- nickeline (AsNi) in P6₃/mmc, no. 194: DFT-r2SCAN electronic density of states near the Fermi level (within about 0.4 eV) 0.509 states/eV per atom
- Al₂GaInSb₄ in P222, no. 16, substitutional cadmium impurity at the indium site, Cd doping level: 16.7%: DFT-PBEsol electronic density of states near the Fermi level (within about 0.4 eV) 0.375 states/eV per atom
- Co₇Ge₆Ti₄ in Im3̄m, no. 229, neutral titanium-site vacancy, supercell of 34 atoms: MS2 electronic density of states near the Fermi level (within about 0.4 eV) 0.556 states/eV per atom
- Al₆Ni₅Rh in P4/mmm, no. 123, substitutional silicon impurity at the aluminum site (site 1 of 3), Si doping level: 16.7%: DFT (LDA) electronic density of states near the Fermi level (within about 0.4 eV) 0.356 states/eV per atom
- Nb₂S₅Se₃W₂ in P3m1, no. 156, substitutional arsenic impurity at the sulfur site (site 1 of 5), 1/15 substitution: DFT-r2SCAN electronic density of states near the Fermi level (within about 0.4 eV) 0.369 states/eV per atom
- Rh2Co2NiPtAl6 in Imm2: DFT (LDA) electronic density of states near the Fermi level (within about 0.4 eV) 0.533 states/eV per atom, spin polarization P close to the Fermi level 1.36 %, maximum spin magnetic moment on a single atom 0.362 Bohr magnetons
- CMo₂NTi₂ in I4̄m2, no. 119, neutral nitrogen-site vacancy, supercell of 30 atoms: DFT-PBE electronic density of states near the Fermi level (within about 0.4 eV) 0.706 states/eV per atom
- PdPtGe in Cm, As substituting for Ge (next to 4 Pd and 5 Pt), 1 in 9: DFT-PBEsol electronic density of states near the Fermi level (within about 0.4 eV) 0.178 states/eV per atom
- TiSe2, sheet: optB88-vdW electronic density of states near the Fermi level (within about 0.4 eV) 0.286 states/eV per atom
- BaMg2Zn2Si3 in P-4m2, neutral Si vacancy (5-fold site), 32-atom cell: DFT-r2SCAN electronic density of states near the Fermi level (within about 0.4 eV) 0.180 states/eV per atom
- MoN₂Ta in P3m1, no. 156, neutral hydrogen interstitial, supercell of 32 atoms: DFT-PBE electronic density of states near the Fermi level (within about 0.4 eV) 0.311 states/eV per atom
- ordered Sn₀.₁Ge₀.₆Si₀.₃ in R3m, no. 160: DFT-r2SCAN electronic density of states near the Fermi level (within about 0.4 eV) 0.047 states/eV per atom